Computed values

Q: What does DFT-r2SCAN give for V₁₀InGa [C2/m]?
A: The min. optical phonon freq. at Γ (imag. as negative) is 80.43 1/cm.

Task: estimate the DFT-PBEsol result for FeNi₄ [I4/m].
Answer: bulk modulus K 224 GPa

Q: What does DFT-PBEsol give for Ca3SbBr3 [Pm-3m]?
A: The C44 is 14.44 GPa, the Poisson's ratio (Voigt–Reuss–Hill average) is 0.241, the v_L (polycrystal) is 4.082 km/s, the v_t (polycrystal) is 2.386 km/s and the Debye temperature from elastic constants is 249.7 K.

Q: What does MACE-MPA-0 (machine-learned potential) give for Cu₃Ga [I4/mmm]?
A: The ΔE_f is -0.11 eV per atom.